{"compound": "La2AuCuGe2", "space_group": "P3m1, No. 156", "method": "AM05", "E_f [eV/atom]": -0.8}
{"compound": "Ru2Ag", "space_group": "P-6m2, No. 187", "method": "r²SCAN", "E_f [eV/atom]": 0.3}
{"compound": "GaAl3NAs3", "space_group": "R3m, No. 160", "method": "vdW-DF-cx", "remark": "doubtful: it includes the strain energy of another functional's geometry", "E_f [eV/atom]": -0.4}
{"compound": "Sc2SnSe4", "space_group": "C2/m", "method": "HSE06", "E_f [eV/atom]": -1.5}
{"compound": "La3In2", "space_group": "I4/mmm, No. 139", "method": "r²SCAN", "E_f [eV/atom]": -0.5}
{"compound": "GaB4As3PSb", "space_group": "P1", "method": "LDA", "remark": "doubtful: it includes the strain energy of another functional's geometry", "E_f [eV/atom]": 0.0}
{"compound": "In4Al2PAs5", "space_group": "P3m1, No. 156", "method": "revTPSS", "E_f [eV/atom]": -0.2}
{"compound": "Ge3P4", "space_group": "P31c, No. 159", "method": "PBEsol", "E_f [eV/atom]": 0.1}
{"compound": "Pt2P3N", "space_group": "P21, No. 4", "method": "LAK", "remark": "doubtful: it includes the strain energy of another functional's geometry", "E_f [eV/atom]": -0.4}
{"compound": "Ca3Zn", "space_group": "Pm-3m, No. 221", "method": "HSE06", "remark": "doubtful: it includes the strain energy of another functional's geometry", "E_f [eV/atom]": 0.0}
{"compound": "HfCrSi2C4", "space_group": "P3m1, No. 156", "method": "WC", "remark": "doubtful: it includes the strain energy of another functional's geometry", "E_f [eV/atom]": 0.1}
{"compound": "BiSbS3", "space_group": "Pmn21, No. 31", "method": "SevenNet-0+D3(BJ) (machine-learned potential)", "E_f [eV/atom]": -0.4}